Simulation summary

r2SCAN+rVV10 gives Ba on Al's site in Al4Sb3As [P-43m] (an ordered alloy) a unpaired electrons (charge +1) of 0.0, a unpaired electrons (charge 0) of 1, a unpaired electrons (charge -1) of 0.0 and a local moment on the Ba atom (charge 0, in its PAW sphere) of 0.02 μB.
RPBE on r2SCAN geometries predicts that the recoil ejection of HfBr from the surface of hydroxylated monoclinic HfO2(001), with 7.6 bridging OH per nm², then modified (OH replaced by Br: 0.9 per nm²) (kick along the outward normal to the group HfBr as a whole, which has 6 Hf-O bonds to the surface and whose Hf lies 2.44 Å below the highest atom, 1.06 nm² cell at 0 K) (remark: not checked against measurements) has a frozen-atom removal energy (to take neutral HfBr far away with every atom frozen) of 18.82 eV.
r2SCAN+rVV10 with PBEsol's Born charges and ε∞ gives BaTiO₃ perovskite with 1 Ca on Ti sites and 1 oxygen vacancy per 8 f.u. (lowest arrangement found, stress-free, space group P1, pseudocubic axes a ≤ b ≤ c, single domain at 0 K and fixed strain) (remark: this method missed its lab check; functionals give different space groups; the cell is polar, so this may be a frozen ferroelectric's response) a mean static permittivity of 76.0 and a static permittivity along a of 185.
ωB97X-D3(BJ) gives the gas-phase addition MoO2Br2 + SiH3N(CH3)2 → MoO(N(CH3)2)(SiH3O)Br2 an activation entropy at 298 K and 1 bar (from separated reactants, singlet path) of -209.7 J/(mol K) and a zero-point contribution to the activation enthalpy (from separated reactants, singlet path) of 8.7 kJ/mol.
r2SCAN+rVV10//rev-vdW-DF2 predicts that the reaction Ru(C2H5)Cp(CO)2* → Ru(C2H5)Cp(CO)* + CO* on Ru(10-15) precovered with 8.9 NH per nm² (1.69 nm² cell) (remark: the same calculation in rev-vdW-DF2 missed its lab check on clean surfaces' barriers) has an activation barrier from the adsorbed reactant of 0.56 eV and an energy of the transition state relative to the gas-phase reactant of -1.49 eV.
ωB97M-V/SMD//B3LYP-D4 predicts that the second intermediate in the aqueous cleavage of the Si-O bond of Si(CH3)2F-OSiH3 (a cluster model of a low-k organosilicate) by water (3 further explicit waters, in pure water, associative path; at this point: adduct) has a Si-O Wiberg bond order (bond to the leaving group) of 0.41, an intrinsic atomic orbital charge on the central Si of 1.71 e and an intrinsic atomic orbital charge on the leaving O of -0.98 e.
HSE06 predicts that Au on Hf's site in HfZrO4 [Pc] (polar orthorhombic phase, Hf and Zr in alternate (001) planes, charge 0, spin 1/2, about C1 symmetry, nucleus: O with 2 Hf at 2.04 to 2.12 Å and 1 Zr at 2.16 Å, 2.52 Å from the atom with the most spin) has an isotropic ¹⁷O hyperfine coupling a of -10.8 MHz, an axial ¹⁷O hyperfine coupling b (A∥ = a + 2b) of -9.05 MHz, a quadrupole coupling eQVzz/h of ¹⁷O of 1.46 MHz, a field-gradient asymmetry η of 0.63, a net spin on the atom (in its Voronoi cell) of 0.052 electrons and a net s spin on the atom (in its PAW sphere) of 0.002 electrons.
r2SCAN+rVV10//rev-vdW-DF2 gives Al(CH₃)₂ adsorbed on Al-terminated Al₃Ti(110) precovered with 15.0 F per nm² (1.4 nm² cell) (remark: the same calculation in rev-vdW-DF2 missed its lab check on clean surfaces; the surface itself rearranges; the layer has a lower arrangement that the search missed; may include a further rebuilding of the surface) a formation energy (against Al(s), CH4(g) and H2(g)) of -0.08 eV.
PBEsol on rescaled r2SCAN geometries gives the V_N–Cl complex in cubic tungsten mononitride [No. 221] (Cl next to 4 W and 8 N, including the vacancy's formation, Cl taken from Cl2 gas, removed N referred to the pure element) (remark: not checked against measurements) a solution energy (without zero-point energy) of 2.94 eV and a solution energy (with zero-point energy from r2SCAN) of 2.99 eV.
r2SCAN predicts that an O atom (bonded to 1 Ga and 2 Zn; to 1 Ga and 3 Zn without the defect; 1.54 Å from the defect) at interstitial H (charge -1; as a hydroxyl; nearest metals Ga at 2.2 Å, Ga at 2.5 Å, Zn at 2.6 Å, Zn at 2.6 Å and Zn at 2.9 Å) in amorphous Ga-Zn-O with Ga:Zn = 1:5 (remark: not checked against measurements; a learned potential made the glass; it may ionize in a larger cell; metals trap two of the electrons, and in HSE06 such forms are almost never as stable as charge +1; without the cell's charged background, about 0.2 eV higher per unit of positive charge; with the core hole its sign may differ) has an initial-state O 1s binding-energy shift (relative to its element's mean in the defect-free film) of -0.43 eV and an initial-state O 1s binding-energy shift (relative to the same atom without the defect) of -0.62 eV.
harmonic transition-state theory on rev-vdW-DF2 gives the reaction Ti(cyclo[CCHCHCHCHCH])(C6H6)* → Ti(C6H6)* + cyclo[CCHCHCHCHCH]* on Si-terminated TiSi(210) (axes b < c < a) (remark: this method missed its lab check on barriers; the saddle has no imaginary mode on a rigid slab) a log10 of the backward rate constant in s⁻¹ (300 °C, per site at unit coverages) of 8.5.
r2SCAN+rVV10 gives an isolated Mg adatom on θ-TaN (0001) whose next N sites are all taken by NH (remark: this method missed its lab check on metal adatoms; the program warned about an electronic state; the slab's magnetism may be an artefact; an idealized termination) an adsorption energy from the free atom (negative if bound) of -2.036 eV.